r²SCAN run on amorphous InGaZnO4 quenched at 3 K/ps, In atom (bonded to 6 O; 3.83 Å from the defect) at interstitial H (charge -1; as H on metal; nearest metals In at 1.8 Å, Ga at 1.9 Å, Ga at 2.5 Å, Ga at 2.8 Å and In at 3.8 Å) (remark: such values missed their lab check, which had only other elements; a learned potential made the glass; usually not the lowest form at this charge; includes a lasting rearrangement of the glass) finished: ¹¹⁵In NQCC (C_Q) = 194 MHz, asymmetry parameter of the nuclear quadrupole interaction = 0.36